Relaxed structures from a DFT study of the etch step (*N)(*O)2Si(OH) + H2O(g) → (*O)2Si(OH)2 + *NH (H2O breaking the Si-N back bond, with a neighbouring group of the surface as the proton's relay) on amorphous Si2N2O with 1.7 NH2, 3.4 OH and 3.4 NH per nm²

They can include metastable forms, forms that only their symmetry keeps from distorting, and reference structures, such as a clean host or a free molecule. Many lattices were held, and may come from another functional. Learned potentials proposed many of the starting structures, and made any amorphous part.

A slab (25 H, 37 N, 20 O and 35 Si atoms), relaxed in r2SCAN+rVV10 with the first 43 atoms held:
117
Lattice="10.922 0 0 0.0679 10.7905 0 0 0 25" pbc="T T F"
H 0.708 9.594 6
H 10.115 7.177 6.79
N 0.896 10.101 6.853
H 7.609 5.787 6.981
H 4.85 7.588 7.139
H 3.106 3.447 7.18
H 0.412 4.178 7.151
H 6.426 8.573 7.28
H 3.903 5.499 7.486
H 7.761 3.693 7.649
O 9.733 1.228 7.785
H 4.053 0.94 7.923
N 7.094 8.241 7.956
Si 10.594 10.637 7.956
N 2.712 3.195 8.079
Si 4.576 6.609 8.206
Si 7.427 6.565 8.23
Si 10.137 7.73 8.165
N 9.49 9.339 8.226
N 7.232 0.273 8.261
Si 1.631 9.395 8.302
H 3.095 9.39 8.338
N 7.762 3.069 8.437
Si 1.142 3.917 8.402
H 6.286 0.528 8.525
Si 8.35 1.501 8.583
N 0.922 7.84 8.628
Si 3.59 1.934 8.909
Si 7.85 9.495 8.861
N 6.018 6.035 9.082
N 8.939 6.819 9.06
N 0.775 10.541 9.269
N 3.588 7.161 9.469
O 0.424 2.97 9.571
N 1.164 5.246 9.554
Si 1.85 6.815 9.665
O 4.874 2.335 9.835
O 2.588 1.441 10.069
Si 8.107 3.356 10.133
N 8.503 1.684 10.305
N 9.365 4.446 10.44
Si 9.002 6.091 10.548
Si 0.161 4.258 10.594
Si 1.459 0.439 10.608
N 7.65 9.656 10.607
Si 6.161 5.461 10.727
N 6.684 3.827 10.952
Si 7.761 0.536 11.241
Si 3.835 7.161 11.186
Si 5.56 2.57 11.302
O 10.341 6.595 11.291
N 2.105 7.249 11.346
O 2.46 10.034 11.263
N 7.52 6.312 11.385
O 4.786 5.865 11.492
N 0.421 1.031 11.884
N 6.272 1.111 11.956
N 0.14 9.102 12.039
O 4.41 8.353 12.133
Si 1.811 8.778 12.055
N 0.407 4 12.332
Si 7.959 9.22 12.317
O 4.636 3.329 12.379
Si 10.433 7.642 12.541
N 8.794 10.74 12.524
Si 10.459 10.596 12.66
Si 0.839 2.396 12.876
Si 8.011 6.434 13.018
N 8.834 7.929 12.954
N 2.458 2.187 13.277
Si 5.927 0.204 13.437
N 6.639 9.353 13.416
Si 3.999 8.975 13.64
Si 3.666 3.347 13.653
Si 10.755 5.087 13.705
N 0.376 6.753 13.695
N 2.322 8.677 13.7
N 4.331 10.68 13.723
N 9 5.188 13.75
O 3.168 4.811 14.113
O 0.024 2.075 14.313
N 6.881 6.495 14.282
O 10.675 10.413 14.286
Si 3.21 1.067 14.389
O 6.647 1.02 14.665
O 6.853 3.756 14.748
Si 6.444 8.127 14.701
Si 1.388 7.679 14.768
N 4.143 2.385 14.982
H 9.344 2.357 15.004
Si 7.721 5.133 14.982
N 4.776 8.231 14.953
N 0.612 4.566 15.138
Si 0.368 0.738 15.248
N 2.029 0.479 15.445
H 4.252 7.479 15.4
Si 7.134 2.322 15.465
Si 2.242 5.022 15.475
H 0.328 3.7 15.571
H 10.717 9.002 15.577
H 4.822 2.426 15.724
O 8.734 2.308 15.768
N 2.367 6.69 15.773
O 0.532 8.476 15.911
O 7.378 8.449 16.011
H 2.319 10.512 16.081
H 7.284 9.323 16.4
H 3.116 3.325 16.546
N 8.08 5.327 16.628
O 10.645 0.788 16.721
H 9.758 1.184 16.741
H 2.206 6.926 16.748
O 2.769 4.202 16.772
O 6.382 2.253 16.914
H 8.217 6.287 16.927
H 8.786 4.729 17.038
H 6.478 3.042 17.459
